- Ni9Si2As in Cmmm: DFT (r2SCAN) shear modulus μ 106 GPa, Young's modulus E 276 GPa
- BaPtAl in P$\bar{6}$m2, no. 187: DFT (r2SCAN) shear modulus μ 8 GPa, Young's modulus E 24 GPa
- Al4Ge3O12 in I222: DFT (r2SCAN) shear modulus μ 112 GPa, Young's modulus E 277 GPa
- AuGe$_{7}$V$_{16}$O$_{48}$ in P1, no. 1: r²SCAN+U shear modulus μ 81 GPa, Young's modulus E 211 GPa